First-principles data

Q: What does PBEsol give for La<sub>2</sub>PdNiBi<sub>2</sub> (#187) (in the La<sub>2</sub>PdNiSb<sub>2</sub> lattice)?
A: The DOS near E<sub>F</sub> (about ±0.2 eV) is 0.596 states/eV per atom.

Task: estimate the AM05 result for D019 Fe<sub>3</sub>Ga (biaxial ε<sub>∥</sub> = +3%, (0001) plane).
Answer: DOS near E<sub>F</sub> (about ±0.2 eV) 0.612 states/eV per atom, spin polarization near E<sub>F</sub> -31.63 % and largest local magnetic moment (spin contribution) 2.231 Bohr magnetons
Measurements on unstrained Fe3Ga (Fm-3m) find an ordered moment of 1.5 μB (for Fe, 298 K, site A).

Q: What does PBEsol give for BaVP<sub>2</sub> (#129)?
A: The DOS near E<sub>F</sub> (about ±0.2 eV) is 0.775 states/eV per atom, the spin polarization near E<sub>F</sub> is 18.25 % and the largest local magnetic moment (spin contribution) is 0.290 Bohr magnetons.

Task: estimate the r²SCAN+rVV10 result for CaZr4N5 (I4/m).
Answer: DOS near E<sub>F</sub> (about ±0.2 eV) 0.250 states/eV per atom